r²SCAN-D4//ωB97X-D3(BJ) run on gas-phase dissociative ionization e⁻ + SnMe2(NMe2) → SnMe(NMe2) + CH3⁺ + 2 e⁻ (remark: not checked against measurements) finished: thermochemical threshold energy at 0 K = 11.32 eV
ωB97M-V//ωB97X-D3(BJ) run on gas-phase dissociative ionization e⁻ + AlMe3(thf) → AlMe2(thf)⁺ + CH3 + 2 e⁻, thf: tetrahydrofuran (remark: not checked against measurements) finished: thermochemical threshold energy at 0 K = 8.13 eV